{"formula": "Cu₃In₂AlO₆", "sg": "C2/m", "case": "uniaxially strained by +4.5% along [001], zero transverse strain", "xc": "PBE", "average nearest-neighbor distance [Å]": 1.971, "shortest center-to-vertex distance in the In coordination polyhedron [Å]": 2.211, "distance from indium to the furthest atom in its first coordination sphere [Å]": 2.258}